Calculations on the reaction MoCl5* → MoCl4* + Cl* on Mo(110) precovered with 10.7 NH per nm² (1.12 nm² cell) with harmonic transition-state theory on r2SCAN+rVV10//rev-vdW-DF2 (remark: the same calculation in rev-vdW-DF2 missed its lab check on clean surfaces' barriers; the barrier may be too high, as the path starts above the reactants' lowest state; the layer rearranges into a higher form than its reference, and a lower one may exist; may be too fast, as any rise to the separated fragments isn't counted) yield a log10 of the reactive uptake coefficient at 300 °C, excluding site blocking by the layer of 0.0.

With PBE0-D3(BJ)/SMD//B3LYP-D4 with no outer waters, we obtain for [Al(C2O4)(H2O)4]^+ + C2O4^2- = [Al(C2O4)2(H2O)2]^- + 2 H2O (aqueous) (ligand, in any protonation state: oxalate) (remark: the same calculation in ωB97M-V/SMD missed its lab check; the method's mean absolute error on like measurements is 8.8 log units) a log₁₀ K_bind (25 °C) of 20.1.

Calculations on a surface Ru atom (bonded to 9 Ru, and to S of the adsorbate; 1.2 Å below the adsorbate-free surface's top heavy atom) beside intact adsorbed HexSH on Ru(0001) with a quarter monolayer of atomic oxygen adsorbed at hcp hollows in a (2×2) arrangement (adsorbed at an areal density of 0.99/nm²) with r2SCAN ΔSCF on r2SCAN+rVV10 geometries (remark: its lab check passed, but had no case like this) yield a Ru 3d5/2 core-level binding energy relative to EF (calibrated against one experimental peak) of 279.66 eV, a Ru 3d5/2 binding energy shift relative to the substrate peak of -0.34 eV, a Ru 3d5/2 BE shift from the substrate line (initial-state part only) of -0.35 eV and a final-state (screening) contribution to the Ru 3d5/2 binding energy shift from the substrate line of 0.01 eV.

Calculations on [In(H2O)6]3+ + C6H4NO2- = [In(C6H4NO2)(H2O)4]2+ + 2 H2O (aqueous) (ligand, in any protonation state: picolinate) with ωB97M-V/SMD//B3LYP-D4 with 12 explicit outer waters plus a DLPNO-CCSD(T) correction found without them (remark: the same calculation in ωB97M-V/SMD missed its lab check; the method's mean absolute error on like measurements is 2.3 log units) yield a log₁₀ K_bind (25 °C) of 11.6.

Calculations on the SiFCl2⁻ + F dissociation channel of electron attachment to an isolated SiF2Cl2 molecule with ωB97M-V//ωB97X-D3(BJ) (remark: not checked against measurements) yield a thermochemical threshold at 0 K of 3.86 eV.

With PBEsol on rescaled r2SCAN geometries, we obtain for a freestanding [010]-oriented nanowire, 1.28 nm in diameter, of nickel monosilicide [Pnma, no. 62] (36 atoms/cell, cell formula Ni18Si18) (remark: not checked against measurements) an energy per atom relative to the bulk crystal at 0 K of 0.533 eV per atom and an energy relative to bulk, normalised to the nominal surface area (T = 0 K) of 2.30 J m-2.

Calculations on a substitutional titanium impurity at the silicon site next to the carbon vacancy (Ti(Si)–V(C)) in 4H-silicon carbide [P6_3mc, no. 186] (hk pair with h on the C sublattice and k on the Si sublattice, net magnetic moment 1 μB when the charge is -1 and 0 μB when it is -2) with r2SCAN + one-dimensional multiphonon theory with HSE06 coupling (remark: depends on where the coupling is taken; such values missed their lab check badly, and real capture can be far faster) yield an electron-capture cross section of the -1 charge state at 300 K, direct multiphonon process of 2.3e-18 cm².

With r2SCAN (VASP), we obtain for substitutional Mg solute on the B site at a coherent (111) twin boundary in boron phosphide [F-43m, no. 216] (twinned by rotation, not reflection, net charge -1) a Bader charge of Mg at the site nearest the fault plane of 1.5 e, a closest magnesium–phosphorus contact at the position nearest the plane of the fault of 2.271 angstrom, a distance of the Mg atom from its nominal position when occupying the site nearest the fault plane of 0.03 angstrom, a Q_Bader(Mg), far from the fault of 1.5 e, a distance from Mg to its nearest P neighbor in the bulk-like region far from the fault of 2.269 angstrom and a Mg off-site displacement (far from the fault plane) of 0.02 angstrom.

Calculations on W single atom on free-standing graphene with a V_C defect whose 3 nearest-neighbour atoms are substituted by N with rev-vdW-DF2 on r2SCAN+rVV10 geometries (remark: not checked against measurements; a trap on the path costs more to leave; leaving the opening costs more) yield a ΔE‡ for passage through the sheet, relative to the landing site of 2.22 eV.

With PBEsol ΔSCF on r2SCAN+rVV10 geometries, we obtain for a C atom (bonded to 3 H and C) of intact adsorbed acetic acid on bare a-InGaZnO4 surface (adsorbed at an areal density of 0.86/nm²) (remark: not checked against measurements; one small patch, and a learned potential made the glass; at best metastable, as a reacted form is lower) a ΔBE(C 1s) vs. C bonded to 3 H and C in AcOH(g) of -0.57 eV.

Calculations on an O atom (bonded to 2 In and 2 Zn; to 1 In, 1 Ga and 2 Zn without the defect; 2.52 Å from the defect) at interstitial H (charge -1; as H on metal; nearest metals Ga at 1.5 Å, In at 2.3 Å, Zn at 2.5 Å, Zn at 2.5 Å and Zn at 3.1 Å) in amorphous In-Ga-Zn oxide (In:Ga:Zn = 1:1:4) with HSE06 on r2SCAN geometries (remark: such values missed their lab check; a learned potential made the glass; usually not the lowest form at this charge; includes a lasting rearrangement of the glass) yield a ¹⁷O NMR quadrupolar coupling parameter C_Q of 1.93 MHz.

Calculations on a Si atom (in Cl2Si; bonded to 2 Cl, and to 3 Co of the surface) of reacted SiHCl3 (split into Cl2Si (on Co), H (on Co) and Cl (on Co)) on Co(0001) (clean surface) (adsorbed at an areal density of 1.19/nm²) with r2SCAN ΔSCF on r2SCAN+rVV10 geometries (remark: not checked against measurements; other products may be lower) yield a Si 2p3/2 CLS after adding the surface's pre-adsorption work function (ref. Si bonded to H and 3 Cl in SiHCl3 gas) of -4.17 eV, an initial-state part of the Si 2p3/2 shift (relative to Si bonded to H and 3 Cl in gaseous SiHCl3, after adding the adsorbate-free surface's work function) of -0.61 eV and a final-state (screening) part of the Si 2p3/2 shift (relative to Si bonded to H and 3 Cl in gaseous SiHCl3, after adding the adsorbate-free surface's work function) of -3.56 eV.